amorphous Rh20Al80 (a-Rh20Al80), generated by melt quenching
functional: PBEsol
remark: a learned potential made the glass
density (ρ): 4.40 g/cm³

the gas-phase dissociation GaMe2(OH)⁺ → GaMe(OH)⁺ + CH3
functional: ωB97M-V//ωB97X-D3(BJ)
remark: not checked against measurements
fragmentation energy at 0 K: 0.73 eV

Cu on 1L 1T-PtSe2 (one adsorbed atom), no chemical reaction with the support
functional: rev-vdW-DF2
remark: the same calculation in r2SCAN+rVV10 missed its lab check
adatom binding energy E_b, free-atom reference (positive = bound): 1.82 eV

amorphous Si2N2O, reaction Si-O + NH3 → Si-NH2 + H-O of one molecule with one Si-O bond, at one 1.64 Å bond picked as typical, with the attacked Si bonded to 1 O and 3 N, and the leaving O to 2 Si at an angle of 114° to the bond
functional: transition-state theory on r2SCAN+rVV10
remark: not checked against measurements; a learned potential made the glass; other bonds change too; may be several orders of magnitude too high; includes the molecule's move from another atom, where it may react more easily; the attacked bond doesn't fully break; no tunnelling or back reaction
lg k at 25 °C (rate constant k in s⁻¹, reactant molecule already beside the bond): -26.4

adsorbed H2 on Al3Sc(111) (mixed Al/Sc termination, Al precoverage 13.8 nm⁻²), 1.16 nm² of surface per periodic cell
functional: rev-vdW-DF2
d(H–H) in the adsorbate: 0.75 Å

bare Co(0001), surface Co atom (bonded to 9 Co, and to Cl and Mo of the adsorbate; 0.1 Å above the adsorbate-free surface's top heavy atom; one of 4 alike) beside intact adsorbed MoCl5, coverage 1.19 per nm²
functional: RPBE ΔSCF on r2SCAN+rVV10 geometries
remark: its lab check passed, but had no case like this; its calibration, in a metal, may not carry over; at best metastable, as a reacted form is lower; about the mean of a spin-split line
binding energy of the Co 2p3/2 photoemission line (zero at the Fermi level, calibrated using one measured line): 778.12 eV

initially bare wurtzite ZnO(10-10), after adsorbing 3.0 HCl per nm², 1.34 nm² cell
functional: r2SCAN+rVV10
remark: from a provisional projection
ICOHP_avg,before of retained O–Zn back bonds for surface O that ends up bonded to 1 added H: -2.56 eV
ICOHP_avg,after of retained O–Zn back bonds for surface O coordinated by 1 added H: -1.63 eV

H2 adsorbed on Ru(0001) precovered with 1.3 dmpd per nm², 1.59 nm² cell, dmpd: 2,4-dimethylpentadienyl
functional: rev-vdW-DF2
shortest interfacial H–Ru bond, adsorbate H to surface Ru: 1.71 Å
d(H–H) in the adsorbate: 0.96 Å